* AgCuHgSnTe4 (I-4): r2SCAN+rVV10 mass density 6.60 g/cm^3, ΔE vs. competing phases 9 meV/atom, cohesive energy E_c 2.82 eV per atom
* NaCuTiS3 (Pnma): DFT-r2SCAN mass density 3.47 g/cm^3, ΔE vs. competing phases -22 meV/atom, cohesive energy E_c 4.33 eV per atom
* MoGa15Ge4Sb8Te4 (P1): r2SCAN+rVV10 mass density 5.52 g/cm^3, ΔE vs. competing phases 109 meV/atom, cohesive energy E_c 3.25 eV per atom
* K3TaTe2Se2 (Fmm2): r2SCAN+rVV10 mass density 4.20 g/cm^3, ΔE vs. competing phases 3 meV/atom, cohesive energy E_c 3.81 eV per atom
* thorium digermanide (ThGe2) (Cmcm): DFT-r2SCAN mass density 8.86 g/cm^3, ΔE vs. competing phases 23 meV/atom, cohesive energy E_c 5.22 eV per atom, N(E_F) 0.33 per eV per atom [experiment: density = 8.64 g/cm³ (ZrSi2 type, pycnometry)]
* Y3AlN (Pm-3m): DFT-PBEsol mass density 4.84 g/cm^3, ΔE vs. competing phases -82 meV/atom, N(E_F) 0.38 per eV per atom
* Ti3GaC (Pm-3m): DFT-r2SCAN mass density 5.25 g/cm^3, ΔE vs. competing phases 54 meV/atom, cohesive energy E_c 5.61 eV per atom, N(E_F) 0.56 per eV per atom
* RuRh2 (Amm2): DFT-r2SCAN mass density 12.45 g/cm^3, ΔE vs. competing phases 22 meV/atom, cohesive energy E_c 5.71 eV per atom, N(E_F) 0.92 per eV per atom
* Ce2Mg6Si3 (P-62m): DFT-r2SCAN mass density 3.39 g/cm^3, ΔE vs. competing phases 45 meV/atom, cohesive energy E_c 3.25 eV per atom, N(E_F) 0.17 per eV per atom
* Y2SiP (Cmcm): optB86b-vdW mass density 4.44 g/cm^3, ΔE vs. competing phases 17 meV/atom, N(E_F) 0.32 per eV per atom
* aluminum telluride (Al2Te3) (Cc): DFT-r2SCAN mass density 4.43 g/cm^3, ΔE vs. competing phases 15 meV/atom, cohesive energy E_c 3.34 eV per atom [experiment: Al2Te3 (hexagonal): density = 4.5 g/cm³ (298 K); Al2Te3 (phase not stated): cohesive energy = 3.36 eV per atom (heats of formation)]
* Sc4ZrN4 (I4/m): DFT-PBEsol mass density 4.77 g/cm^3, ΔE vs. competing phases 34 meV/atom, N(E_F) 0.27 per eV per atom
* Nd2NiCoO6 (P2_1/c): DFT-r2SCAN mass density 7.49 g/cm^3, ΔE vs. competing phases -9 meV/atom
* AlB2-type BaGa2 (P6/mmm): r2SCAN+rVV10 mass density 5.40 g/cm^3, cohesive energy E_c 3.34 eV per atom, N(E_F) 0.631 per eV per atom
* Dy2Ru2Be (Immm): DFT-r2SCAN mass density 9.96 g/cm^3, ΔE vs. competing phases 1 meV/atom, N(E_F) 0.33 per eV per atom
* ScGa3N4 (Cm): r2SCAN+rVV10 mass density 5.34 g/cm^3, ΔE vs. competing phases 144 meV/atom, cohesive energy E_c 5.02 eV per atom
* α-thorium: DFT-r2SCAN mass density 12.04 g/cm^3, cohesive energy E_c 5.94 eV per atom, N(E_F) 1.155 per eV per atom [experiment: density = 11.72 g/cm³ (α, face-centred cubic, 298 K), cohesive energy = 137.5 kcal/mol (α, A1, heat of sublimation at 298 K)]
* Ca7Pb3O2 (Cmmm): DFT-r2SCAN mass density 5.38 g/cm^3, ΔE vs. competing phases 80 meV/atom, cohesive energy E_c 3.89 eV per atom, N(E_F) 0.34 per eV per atom
* Hf3ZnN (Cmcm): DFT-r2SCAN mass density 12.53 g/cm^3, ΔE vs. competing phases -48 meV/atom, cohesive energy E_c 6.05 eV per atom, N(E_F) 0.61 per eV per atom
* RbTlS4 (P4/nbm): r2SCAN+rVV10 mass density 4.59 g/cm^3, ΔE vs. competing phases 47 meV/atom, cohesive energy E_c 3.08 eV per atom, N(E_F) 0.37 per eV per atom
* CaGa2Al2 (I4/mmm): DFT-r2SCAN mass density 3.94 g/cm^3, ΔE vs. competing phases -35 meV/atom, cohesive energy E_c 3.40 eV per atom, N(E_F) 0.31 per eV per atom
* KSnO2 (P-1): DFT-r2SCAN mass density 4.49 g/cm^3, ΔE vs. competing phases 26 meV/atom, cohesive energy E_c 4.16 eV per atom
* LaPdCd (P-62m): DFT-r2SCAN mass density 8.28 g/cm^3, ΔE vs. competing phases -2 meV/atom, cohesive energy E_c 3.76 eV per atom, N(E_F) 0.70 per eV per atom
* Y5NiS4 (I4/m): DFT-r2SCAN mass density 4.88 g/cm^3, ΔE vs. competing phases 25 meV/atom, cohesive energy E_c 5.59 eV per atom, N(E_F) 0.61 per eV per atom